Within r2SCAN, a film, in (100) orientation, of TaWGe2Si2 (~8 Å thick, indexed on the ordered crystal's axes) (remark: doubtful) is found to have an electronic DOS in a window of about ±0.2 eV centered on the Fermi energy of 0.632 states/eV per atom. Within r2SCAN, δ-hafnium(III) nitride(0 0 1) (4.5 Å thick film) is found to have an electronic DOS in a window of about ±0.2 eV centered on the Fermi energy of 0.453 states/eV per atom. Y2PN [P4/mmm, tetragonal] was studied in r2SCAN, where its B0 equals 111 GPa. GeSi3 [Pmn21] was studied in PBE, where its volume equals 21.2 Å³/atom. A film, in (010) orientation, of iron ditelluride (roughly 9 angstroms thick) was studied in PBE, where its WF equals 4.69 eV. GeSi2N4 [P21/m, monoclinic] was studied in RPBE+D3 (remark: doubtful: it includes the strain energy of another functional's geometry), where its formation energy equals -0.68 eV per atom. Cu2WP2Cl2 [Fmm2, orthorhombic] was studied in r²SCAN+D3(BJ), where its directionally averaged hole effective mass (harmonic mean) equals 0.796 m_e. The neutral V_Ge defect in GePb2 [I-4m2, tetragonal] (Pb-rich environment, 30 atoms per supercell) was studied in optB88-vdW (remark: doubtful: it includes the strain energy of another functional's geometry), where its defect formation energy equals 0.59 eV. The neutral V_Si defect in diamond cubic elemental silicon (32-atom simulation cell, with respect to the elemental phases) was studied in PBE, where its defect formation energy equals 3.75 eV. Measurements on Si (Fd-3m) find a vacancy formation energy of 3.6 eV (error 0.5 eV). Within r2SCAN, the (100) surface of AgInSe2 [P4/nmm] (7.9 Å film) is found to have an electron affinity χ of 4.66 eV. Within PET-MAD-S 1.6 (machine-learned potential), Sr2LaTaAs4 [C2/m] is found to have a volume of 26.3 Å³/atom. ordered AlTa0.5Nb0.5O4 [Immm, orthorhombic] was studied in PBE, where its ΔE_mix vs. Cmmm AlNbO4 and Cmmm AlTaO4 equals 0.213 meV atom⁻¹ and its directionally averaged hole effective mass (harmonic mean) equals 1.674 m_e.